third transition state in the aqueous cleavage of the B-O bond of BF2-OSi(OH)3 (a cluster model of borosilicate glass) by H2F3⁻, 3 further explicit waters, etchant at 1 mol/L, associative path; at this point: B-F forms and B-O breaks | ωB97M-V/SMD//B3LYP-D4 | B-O WBO (bond to leaving group) 0.06 | IAO atomic charge at the B centre 1.14 e | q_IAO(leaving O) -0.92 e
initially bare InP(110), after adsorbing 20.4 F per nm², removal of one surface atom as InF3(g), 1.47 nm² cell | RPBE//r2SCAN+rVV10 (remark: not checked against measurements; a rebuilt layer, which a real surface needn't reach; an upper bound) | E_rem, lowest value among the sites found, any ligands sourced from the surface 1.66 eV
ordered Hf0.5Zr0.5O2 (#2), gold interstitial (Au(i)), an ordered alloy | r2SCAN | nearest-neighbor Au-O distance (charge state +1) 2.05 Å | nearest-neighbor Au-O distance (charge state -1) 2.23 Å
hafnium diboride (HfB2) (#191), diffusion of interstitial chromium | r2SCAN | Bader atomic charge of chromium in the transition-state configuration 0.10 e | transition-state chromium magnetic moment 0.63 Bohr magnetons | V_rel (saddle point) 19.6 Å3 | d_min(Cr-B) at the TS 1.89 Å | d_min(Cr-Hf) at the TS 1.97 Å
the transition state in the aqueous cleavage of the Zr-O bond of Zr(OH)3-OZr(OH)3 (a cluster model of ZrO2) by water, 3 further explicit waters, in pure water, hydrolysis; at this point: Zr-O breaks | ωB97M-V/SMD//B3LYP-D4 | Zr-O WBO (bond to leaving group) 0.10 | q_IAO(leaving O) -0.69 e
amorphous In-Ga-Zn-O (In:Ga:Zn = 1:2:1), O atom (bonded to 2 Ga and 1 Zn; 3.30 Å from the defect) at an O vacancy (charge +2; the missing O was bonded to 1 In, 1 Ga and 1 Zn; nearest metals Zn at 2.4 Å, Ga at 2.8 Å, In at 2.9 Å, Ga at 3.1 Å and Ga at 3.2 Å) | LAK on r2SCAN geometries (remark: such values missed their lab check; a learned potential made the glass) | C_Q(¹⁷O) 3.96 MHz
otherwise clean Si(001)-2×1, reaction SiH2Cl* → SiH2* + Cl* (decomposition of an adsorbed fragment; the group's Cl moves to a surface Si atom that is three or more bonds from its site, and its Si atom bonds to a surface Si atom that is two bonds from its site) at the two atoms of one dimer (Si-SiH2Cl and Si-Cl), 2.36 nm² cell | HSE06-D3(BJ)//r2SCAN+rVV10 (remark: r2SCAN+rVV10 missed its lab check on barriers; a state with two lone dangling bonds may have a lower, spin-polarized form; the reference surface relaxed to a lower form) | Ea 0.55 eV | reverse activation energy 1.05 eV
alpha-aluminum(III) oxide, complex formed by a nitrogen atom occupying an oxygen lattice site and an oxygen vacancy (N(O)–V(O)), charge 0, C1 symmetry, atom: the defect's N, with 4 Al as neighbours | r2SCAN | Einstein frequency along the stiffest axis (all other atoms fixed) 846 cm^-1 | Einstein-oscillator wavenumber ν̃_E for one atom vibrating along its second-stiffest axis in an otherwise rigid lattice 710 cm^-1 | lowest principal Einstein frequency of the atom with the rest of the lattice held fixed 560 cm^-1
S substituting for Ni at the coincidence interface of Si-terminated NiSi2(111) with O-terminated α-quartz SiO2(0001), one solute atom per 0.88 nm², matched at 7:4 surface cells, rotated by 19.1°, SiO2 strained by 2.4% and 2.4% | PBEsol (remark: the same calculation in r2SCAN missed its lab check; an idealized interface, with no sites tried inside the SiO2; the partner has distorted; may depend strongly on the coverage; the conductor would break within itself first; the bare oxygen-rich face may have a lower form) | change in ideal work of separation per segregant atom, Rice-Wang thermodynamic model, segregant on the NiSi2 fracture surface (negative if embrittling) -0.70 eV
AlN(10-10) fully covered with Al–OH and N–H groups (one adsorbate per top-layer Al or N), band of the symmetric C-H stretch of CH3 bonded to N (5 modes per cell) at the reacting site after the step O-H* + Hf(NMe2)4 → O-Hf(NMe2)3* + HNMe2, 0.9 nm² cell | PBEsol (remark: the product may have lower forms) | ω_harm (intensity-weighted mean) 2829 cm^-1
unmodified rhodium (111), ordered monolayer of the sulfonic acid C18H38O3S (R-SO3H → RSO3* + ½ H2, R = octadecyl), 4.6 molecules per nm², 2 per cell | rev-vdW-DF2 | number of gauche defects in the chains 0 per cell | average number of bonds to the surface 2.5 per molecule | average length of the bonds between the molecule's oxygen and surface rhodium 2.16 Å
bare Ru(0001), N atom (in C2H6N; bonded to 2 C, and to 2 Ru of the surface) of the adsorbed product of the step SiMe3(NMe2) → SiMe3* + NMe2*, coverage 0.99 per nm² | PBEsol ΔSCF on r2SCAN+rVV10 geometries (remark: not checked against measurements; the product may have lower forms) | core-level N 1s binding-energy shift (relative to N bonded to 2 C and Si in gaseous SiMe3(NMe2), after adding the adsorbate-free surface's work function) -0.03 eV